compound  space group  theory  calculated lowest direct bandgap [eV]  measured
PbI2  Pnma  GW (G0W0 from r2SCAN)  3.279  PbI2 (P-3m1): band gap = 2.3 eV